At the DFT-HSE06 level, BaAl2As2 in P63/mmc shows a calculated electronic band gap of 0.2 eV.
At the DFT-HSE06 level, LiBC in P6<sub>3</sub>/mmc shows a calculated electronic band gap of 1.6 eV.